Calculated properties

r2SCAN run on H_i near the SiO2/Si0.5Ge0.5(001) interface, Si0.5Ge0.5 strained to Si, 4.0 Å into the Si0.5Ge0.5 from interface 2, bonded to 2 Si at charge +1, bonded to 1 Si at charge -1 (remark: one site in one model; one charge is only metastable; the same calculation in HSE06 missed its lab check) finished: transition level above valence band of Si0.5Ge0.5 (0/-1) = -0.02 eV